Computed values

formula; symmetry; case; method; remark; result
gas-phase dissociation GaMe(NCO) → Ga(NCO) + CH3; -; -; PBE0-D3(BJ)//ωB97X-D3(BJ); not checked against measurements; BDE at 0 K 0.97 eV
IrI(ads) on Ir(111); -; -; rev-vdW-DF2; this method missed its lab check; formation energy referenced to solid Ir and gas-phase HI and H2 -0.34 eV
gaseous ZrCl(OH)2⁺; -; singlet, cation of: chlorodihydroxozirconium; ωB97X-D3(BJ); -; "distance between Zr and Cl 2.286 angstrom; Zr–O distance (center to ligand) 1.858 angstrom; Cl–Zr–O valence angle 112 degrees; O-Zr-O bond angle 113 degrees"
interstitial O in amorphous Ga2O3; -; at a site where it rests at charge 0 as a peroxide ion, with O bonded to Ga at 1.97 Å, Ga at 1.98 Å, and O bonded to Ga at 1.94 Å, Ga at 1.95 Å; DFT (r2SCAN); "a learned potential made the glass; not checked against measurements, and a related check on crystals missed; the RPA puts such levels lower in energy; one site in one model"; E_CBM - E(0/2-) 1.40 eV
free-standing monolayer 2H-WSe2 with N replacing Se next to a vacancy of Se in the opposite Se plane; -; -; hybrid DFT (HSE06); such sites, shapes and spins missed their lab check; "total spin magnetization for charge state -1 2 μB; dNN(N–W), q = -1 1.95 angstrom; Bader charge on N (q = -1) -1.45 e"
the reaction cyclo[C(CHCH3)CHCHCHCH]* → cyclo[C(CHCH2)CHCHCHCH]* + H* on Ru/Si-terminated CsCl-type RuSi(110); -; -; RPBE//rev-vdW-DF2; -; "Ea from the adsorbed reactant 1.08 eV; energy of the activated complex relative to the reactant in the gas phase 0.95 eV"
Al3Zr4; P6/mmm; Zr self-interstitial; DFT-PBEsol; "not checked against measurements; its lowest form is Zr on Al's site plus Al interstitial"; "effective E_f of the defect in stoichiometric material at 300 °C 4.66 eV; association energy (positive means attraction) for Zr on Al's site and Al interstitial 0.83 eV"
fluorine transfer from adsorbed Al(N(CH3)2)F to the Al-terminated Al3Ta(110) surface leaving adsorbed Al(N(CH3)2); -; -; r²SCAN+rVV10//rev-vdW-DF2; the same calculation in rev-vdW-DF2 missed its lab check; Ea from the adsorbed reactant 1.01 eV